AuGaCl<sub>4</sub> in C2/m, no. 12, at 2 GPa; DFT-HSE06; calculated band gap: 3.35 eV
InGaS<sub>2</sub>Te in Imm2, no. 44; DFT-r2SCAN; formation energy: -0.68 eV per atom